According to DFT-PBE, SiGe (Pm) has a minimum nearest-neighbour distance for Si of 2.384 angstrom.

At the DFT (r2SCAN) level, SiC (silicon carbide) (Cm) shows a minimum nearest-neighbour distance for Si of 1.837 angstrom.

At the DFT-PBEsol level, SiP₂O₇ (silicon pyrophosphate) (P2₁/c) shows a minimum nearest-neighbour distance for Si of 1.751 angstrom.

According to DFT-PBE, SiO2 (Cm) has a minimum nearest-neighbour distance for Si of 1.614 angstrom.